Computed values

first transition state of the Si-N bond-breaking wet-etch reaction between aqueous H3PO4 and Si(NH2)3-NHSi(OH)3 (SiN_x cluster model), 3 further explicit waters, etchant at 1 mol/L, associative path; at this point: Si-O forms and H transfer / B3LYP-D4/C-PCM / Si-N bond distance (bond to the leaving group): 1.717 angstrom / magnitude of the unstable-mode frequency: 142 cm-1 / forming Si–O bond distance: 2.286 angstrom / angle θ between the incipient bond and the bond to the leaving group (LG): 87 deg
second saddle point along the reaction coordinate for Si–N cleavage by OH⁻ in water (SiCN modeled as a Si(CH3)2(NH2)-NHSiH3 cluster), 3 further explicit waters, etchant at 1 mol/L, associative path; at this point: Si-N breaks and H transfer / B3LYP-D4/C-PCM / Si-N bond distance (bond to the leaving group): 2.091 angstrom / magnitude of the unstable-mode frequency: 1102 cm-1
first intermediate in the aqueous cleavage of the Si-N bond of Si(NH2)2(OH)-NHSiH3 (a cluster model of silicon nitride) by F⁻, 3 further explicit waters, etchant at 1 mol/L, associative path; at this point: adduct / B3LYP-D4/C-PCM / Si-N bond distance (bond to the leaving group): 1.755 angstrom / new-bond length d(Si–F): 1.783 angstrom / ∠(new ligand–central atom–leaving group): 88 deg
fourth transition state in the aqueous cleavage of the Si-N bond of Si(NH2)3-N(CH3)2 (a cluster model of SiCN) by water (helped by H3PO4), 3 further explicit waters, etchant at 1 mol/L, associative path; at this point: Si-O breaks / B3LYP-D4/C-PCM / Si-N bond distance (bond to the leaving group): 1.966 angstrom / magnitude of the unstable-mode frequency: 106 cm-1
second transition state for cleavage of the Si-N bond in the silicon nitride cluster model Si(NHSiH3)2(OH)-NHSiH3 by aqueous NH2O⁻, 3 further explicit waters, etchant at 1 mol/L, associative path; at this point: H transfer / B3LYP-D4/C-PCM / Si-N bond distance (bond to the leaving group): 1.919 angstrom / magnitude of the unstable-mode frequency: 962 cm-1
third transition state in the aqueous cleavage of the Si-N bond of Si(NH2)3-NHSi(CH3)3 (a cluster model of SiCN) by F⁻, 3 further explicit waters, etchant at 1 mol/L, associative path; at this point: Si-N breaks / B3LYP-D4/C-PCM / Si-N bond distance (bond to the leaving group): 2.573 angstrom / magnitude of the unstable-mode frequency: 73 cm-1
the third transition state in the aqueous cleavage of the Si-N bond of Si(NHSiH3)F2-NHSiH3 (a cluster model of silicon nitride) by F⁻, 3 further explicit waters, etchant at 1 mol/L, associative path; at this point: Si-F forms / B3LYP-D4/C-PCM / Si-N bond distance (bond to the leaving group): 1.955 angstrom / magnitude of the unstable-mode frequency: 113 cm-1 / forming Si–F bond distance: 2.551 angstrom / angle θ between the incipient bond and the bond to the leaving group (LG): 70 deg
fifth transition state in the aqueous cleavage of the Si-N bond of Si(NH2)3-NHSiF3 (a cluster model of silicon nitride) by HF with H3O⁺, 3 further explicit waters, etchant at 1 mol/L, its parts already together, associative path; at this point: 2 H transfers / B3LYP-D4/C-PCM / Si-N bond distance (bond to the leaving group): 2.046 angstrom / magnitude of the unstable-mode frequency: 963 cm-1
the first transition state in the aqueous cleavage of the Si-N bond of Si(NH2)2F-NHSiH3 (a cluster model of silicon nitride) by water (helped by H3PO4), 3 further explicit waters, etchant at 1 mol/L, associative path; at this point: Si-O forms / B3LYP-D4/C-PCM / Si-N bond distance (bond to the leaving group): 1.684 angstrom / magnitude of the unstable-mode frequency: 80 cm-1 / forming Si–O bond distance: 2.508 angstrom / angle θ between the incipient bond and the bond to the leaving group (LG): 78 deg
the first transition state in the aqueous cleavage of the Si-N bond of Si(OH)3-NH2 (a cluster model of silicon nitride) by F⁻, no further explicit waters, etchant at 1 mol/L, associative path; at this point: Si-F forms / B3LYP-D4/C-PCM / Si-N bond distance (bond to the leaving group): 1.898 angstrom / magnitude of the unstable-mode frequency: 165 cm-1 / forming Si–F bond distance: 2.417 angstrom / angle θ between the incipient bond and the bond to the leaving group (LG): 161 deg
second intermediate species in Si–N bond rupture via H3PO4 attack on Si(NH2)2F-NHSiH3 (a molecular model of silicon nitride) in water, 3 further explicit waters, etchant at 1 mol/L, associative path; at this point: adduct / B3LYP-D4/C-PCM / Si-N bond distance (bond to the leaving group): 1.710 angstrom / new-bond length d(Si–O): 1.657 angstrom / ∠(new ligand–central atom–leaving group): 121 deg
gas-phase reaction SiH2Cl2 + N2H4 → SiH2ClNHNH2 + HCl / ωB97X-D3(BJ) / Si-N distance (new bond, first product): 1.70 angstrom / Mayer bond order of the first product's new silicon–nitrogen bond: 1.28 / q_Hirshfeld(Si) in product 1: 0.37 e / length of the newly formed H–Cl bond in the second product: 1.28 angstrom / Mayer bond order between the newly bonded H and Cl atoms in the second product: 0.99